Q: What does PBEsol give for InGaAlAs3 (space group P3m1)?
A: The θ_D^el is 304.0 K.